Within RPBE, the fcc Cu Σ5(210)[001] symmetric tilt grain boundary with substitutional Ru (GB coverage of one Ru atom per 0.14 nm², uniaxial strain along the GB normal at 0 K with no lateral strain, 30-site bicrystal supercell, shortest dimension 3.6 Å, 12 Å between GBs, zero strain at the solute-free bicrystal length, positive in tension) is found to have a σnn(ε = 0%) of -0.5 GPa, a σnn(ε = 3%) of 4.3 GPa, a σnn(ε = 6%) of 8.1 GPa, a σnn(ε = 9%) of 10.9 GPa, a σnn(ε = 12%) of 13.0 GPa and a σnn(ε = 15%) of 14.5 GPa.